Simulation summary

DFT-HSE06 gives the (100) surface of ordered Mg0.5Cd0.5S [P-4m2, no. 115] (thickness t = 10.2 Å) a calculated lowest direct band-gap energy E_dir of 3.156 eV.